the aqueous oxidation of the Si-Ge bond of SiH-Ge at a corner of a ten-atom cage cut from silicon and capped with H, as on a (111) face, with Si elsewhere (a cluster model of SiGe) by peracetic acid, 3 further explicit waters, etchant at 1 mol/L, one-step oxidation by ωB97M-V/C-PCM//B3LYP-D4 (remark: this method missed its lab check; the change with temperature is unreliable; ωB97M-V's barriers for Ge and SiGe are far above those from measured etch rates) → log10 of the Eyring rate per bond in s⁻¹ (80 °C, 1 mol/L of etchant) -9.6
monoclinic HfO2 [P21/c], In on Hf's site next to Zr on Hf's site, charge +1, spin 1, about C1 symmetry, nucleus: O with 1 Zr at 2.04 Å and 2 Hf at 2.08 to 2.16 Å, 2.67 Å from the atom with the most spin by r2SCAN on HSE06 geometries (remark: in a test radical the isotropic part was over 25% off the all-electron value) → isotropic ¹⁷O hyperfine coupling a -8.84 MHz, axial ¹⁷O hyperfine coupling b (A∥ = a + 2b) -8.91 MHz
PtAl2 [Fm-3m], Ta migration by the vacancy mechanism, on Al's site, paired with a vacancy of Al by optB86b-vdW on r2SCAN geometries (remark: not checked against measurements; activation energies built on it missed their lab check) → migration barrier (in all three dimensions) 1.33 eV, top of the highest hop in which the guest moves (above the lowest guest-vacancy pair) 1.33 eV
SiH2I2 adsorbed on hydroxylated β-Ga2O3(010) with 5.8 terminal OH and 5.8 bridging OH per nm², coverage 0.73 per nm², reacted: split into SiH2I (on O) and I (on Ga), 1 I-Si bond opened by r2SCAN+rVV10 (remark: not checked against measurements; other products may be lower) → reactive adsorption energy from the gas (negative if exothermic) -2.05 eV
a-InGaZnO (In:Ga:Zn = 3:1:1), H atom (neighbours Zn at 1.73 Å (which has 4 O), In at 1.88 Å (3 O); nearest O at 2.42 and 2.61 Å) at an O vacancy holding two H (charge 0; as two H on metals; the missing O was bonded to 2 In and 1 Ga; nearest metals In at 1.8 Å, Ga at 2.0 Å, In at 2.9 Å, Zn at 3.1 Å and In at 3.3 Å) by HSE06 on r2SCAN geometries (remark: such values missed their lab check, which had only other elements; a learned potential made the glass; includes a lasting rearrangement of the glass) → quadrupole coupling C_Q of ²H 0.053 MHz, field-gradient asymmetry η 0.43
silicon carbodiimide nitride [Aea2], Ca_Si center by HSE06 (remark: the host's gap may be too narrow) → transition level above valence band (-1/-2) 1.68 eV, transition level below conduction band (-1/-2) 4.11 eV
Si3N4 on Si(001), N atom (bonded to 3 Si at 1.74 to 1.79 Å; 2.7 Å from the defect's centre; 0.4 Å into the Si from the interface) at an N vacancy with added 2 F (charge 0; spin moment 1 μB; at the interface) in a stack by r2SCAN ΔSCF on HSE06 geometries (remark: atoms' shifts narrowly missed their lab check; one small model of the interface; the mean of any spin-split line) → core-level N 1s binding-energy shift (relative to the same atom without the defect) 0.01 eV
Ti [P63/mmc], Cl trapped at a vacancy, Cl next to 5 Ti, including the vacancy's formation, Cl taken from Cl2 gas by PBEsol on rescaled r2SCAN geometries (remark: not checked against measurements) → solution energy (without zero-point energy) 0.41 eV, solution energy (with zero-point energy from r2SCAN) 0.44 eV
gas-phase reaction Hf(CH3CH(CH3)O)4 + SiH3NHSiH3 → Hf(CH3CH(CH3)O)3(N(SiH3)2) + CH3CH(CH3)OH, second reactant: a molecular model of an imide bridge; surface modeled: silicon nitride by transition-state theory with Eckart tunneling on PBE0-D3(BJ)//ωB97X-D3(BJ) (remark: not checked against measurements; overstated, as the saddle lies below the reactants) → log10 of the rate constant in cm³ molecule⁻¹ s⁻¹ (100 °C, high-pressure limit) -17.6, log10 of the rate constant in cm³ molecule⁻¹ s⁻¹ (200 °C, high-pressure limit) -17.6, log10 of the rate constant in cm³ molecule⁻¹ s⁻¹ (300 °C, high-pressure limit) -17.5, log10 of the rate constant in cm³ molecule⁻¹ s⁻¹ (400 °C, high-pressure limit) -17.5
initially bare WO3(001) (monoclinic phase) + 1.8 HF/nm² adsorbed, removal of one surface atom as WO2F2(g), 1.08 nm² slab cell by RPBE//r2SCAN+rVV10 (remark: not checked against measurements; an upper bound) → removal energy (at the easiest site found, with any ligands taken from the surface) 1.66 eV
F-43m InAs host with chlorine incorporated at 3.12% of the arsenic lattice positions (5.6×10²⁰ cm⁻³), periodic array of neutral dopants, at the undoped r2SCAN+rVV10 lattice, site symmetry mm2, no spin-orbit coupling by TASK on r2SCAN geometries (remark: not checked against measurements; the host is distorted throughout the cell) → shift on doping of the lowest level into which the valence band edge splits -0.097 eV, spectral weight of the lowest level into which the valence band edge splits 59 %, shift on doping of the second-lowest level into which the valence band edge splits 0.050 eV, spectral weight of the second-lowest level into which the valence band edge splits 28 %
Ta(CH3)3Cl2* → Ta(CH3)3Cl* + Cl* over Al-terminated Al3Ta(110) in the presence of 5.0 C2H5 per nm², slab cell with a surface area of 1.4 nm² by RPBE//rev-vdW-DF2 (remark: the barrier may be too high, as the path starts above the reactants' lowest state; the layer rearranges into a higher form than its reference, and a lower one may exist) → energy of the transition state relative to the gas-phase reactant 2.01 eV
reaction HfH(NH2)CpCl2* → HfHCpCl2* + NH2* on Hf/N-terminated HfN(100) by rev-vdW-DF2 (remark: this method missed its lab check) → activation barrier from the adsorbed reactant 0.77 eV
clean Ir(111) single-crystal surface, ordered monolayer of the amine C4H11N (R-NH2 → RNH2*, R = butyl), 1-molecule cell, 3.93 molecules/nm² by r2SCAN+rVV10 on rev-vdW-DF2 geometries (remark: not checked against measurements) → work function of the uncoated surface 5.63 eV
SiO2 on Si0.75Ge0.25(110) strained to the silicon lattice, Si dangling bond (backed by three Si, a centre of the Pb family) near the interface, 0.9 Å into the Si0.75Ge0.25 from interface 1, total charge 0, reaction: Si• + H2S → Si-SH + H by HSE06 (remark: one path at one site in one model; the bonds that change differ from those named; the released atom ends up bonded, not free; the products have a lower arrangement; not checked against measurements) → reverse barrier 0.49 eV
α-cristobalite SiO2(101) with 4.9 single silanols per nm², band of the bend of OH bonded to Hf and Si (the higher in wavenumber of 2 such; one mode per cell) at the reacting site after the step O-Hf(C5H5)(OH)2* + H2O → O-Hf(OH)3* + CpH (earlier: HfCp(NMe2)3 binds at O-H and loses NMe2 as HNMe2, then H2O replaces the grafted group's NMe2 with OH, releasing HNMe2 (twice)), 1.6 nm² cell by PBEsol (remark: not checked against measurements; the product may have lower forms; rough, from few k-points) → infrared intensity (per cell, summed over both in-plane directions) 180 km/mol
F-43m ZnSe host with lithium incorporated at 3.12% of the zinc lattice positions (6.9×10²⁰ cm⁻³), neutral dopants in a periodic supercell, undoped r2SCAN lattice parameters, without SOC by LAK on r2SCAN geometries (remark: not checked against measurements) → Fermi level below the valence band edge (undoped host with as many holes in rigid bands) 0.141 eV, density of states at the Fermi level (undoped host with as many holes in rigid bands) 7.4e+21 per eV per cm³
CH3CCHC(CH2)O* → CH3CCHCCH2* + O* on Al/Cu-terminated θ-CuAl2(101) by optB88-vdW//rev-vdW-DF2 (remark: the same calculation in rev-vdW-DF2 missed its lab check) → activation barrier from the adsorbed reactant 0.35 eV
the aqueous cleavage of the Si-N bond of Si(NHSiH3)F2-NHSiH3 (a cluster model of silicon nitride) by HF2⁻ with NH4⁺, 3 further explicit waters, etchant at 1 mol/L, its parts already together, associative path by ωB97M-V/C-PCM//B3LYP-D4 (remark: this method missed its lab check; the change with temperature is unreliable; ωB97M-V's Si-N barriers are far below those from measured etch rates) → log10 of the Eyring rate per bond in s⁻¹ (80 °C, 1 mol/L of preassociated etchant) 5.7
monoclinic zirconium dioxide [P21/c], Ta_Zr–V_O complex, defect charge -3, O site with CN = 3, host d(O–Zr) = 2.05–2.16 Å by r2SCAN (remark: such values missed their lab check) → initial-state O 1s binding-energy shift from the perfect crystal (one atom 3.4 Å from the defect's centre, the lower in value of 2 sorts there) -0.50 eV, initial-state O 1s binding-energy shift from the perfect crystal (one atom 3.4 Å from the defect's centre, the higher in value of 2 sorts there) -0.38 eV, initial-state O 1s binding-energy shift from the perfect crystal (one atom 3.6 Å from the defect's centre, the 4th highest in value of 4 sorts there) -0.99 eV, initial-state O 1s binding-energy shift from the perfect crystal (one atom 3.6 Å from the defect's centre, the 3rd highest in value of 4 sorts there) -0.91 eV, initial-state O 1s binding-energy shift from the perfect crystal (mean over 2 atoms 3.6 Å from the defect's centre, the 2nd highest in value of 4 sorts there) -0.59 eV, initial-state O 1s binding-energy shift from the perfect crystal (one atom 3.6 Å from the defect's centre, the highest in value of 4 sorts there) -0.43 eV
β-Si3N4(10-10) bearing 4.5 NH2 and 4.5 NH per nm², following the adsorption of 1.5 HF per nm², 1.32 nm² slab cell by r2SCAN+rVV10 → mean Bader charge before the modification (surface N bonded to 1 H of the added atoms) -1.57 e, mean Bader charge after the modification (surface N bonded to 1 H of the added atoms) -1.14 e
Si0.5Ge0.5(100)-(2×1), with one Cl on each dimer atom, surface Cl atom (bonded to Al of the adsorbate; 2.4 Å above the adsorbate-free surface's top heavy atom) beside reacted AlMe2(OiPr) (split into C4H10AlClO (with Cl from the slab, with no bond to the surface) and CH3 (on Ge)), coverage 0.82 per nm² by r2SCAN on r2SCAN+rVV10 geometries (remark: one random arrangement of the alloy; other products may be lower) → Bader charge of Cl (ground state) -0.82 e, Bader charge of Cl (with the core hole, counting its charge) 0.01 e
otherwise clean Ge(001)-2×1, reaction F* + H* → HF(g) (recombinative desorption) at the two atoms of one dimer (Ge-F and Sn-H), 2.56 nm² cell by r2SCAN+rVV10 (remark: not checked against measurements) → reaction energy (to the separated products) 1.23 eV, reaction energy (to the adsorbed products, before desorption) 0.99 eV, desorption energy of the gaseous product 0.24 eV
aqueous cleavage of the Si-C bond of SiF3-CH2SiH3 (a cluster model of SiC or SiCO) by F⁻ with NH4⁺, 3 extra explicit H2O, [preassociated etchant] = 1 M, associative mechanism by ωB97M-V/C-PCM//B3LYP-D4 (remark: this method missed its lab check; the change with temperature is unreliable) → log10 of the Eyring rate per bond in s⁻¹ (80 °C, 1 mol/L of preassociated etchant) -5.9